According to MACE-MPA-0 (machine-learned potential), Te3SeO8 (space group C2) (remark: doubtful: the cell and its end members may not have kept one structure) has an enthalpy of mixing ΔH_mix from the P41212 end members TeO2 and SeO2 of -3.753 meV/atom.

According to r2SCAN, TeSe3O8 (space group C2) (remark: doubtful: the cell and its end members may not have kept one structure) has an enthalpy of mixing ΔH_mix from the P41212 end members TeO2 and SeO2 of -10.84 meV/atom.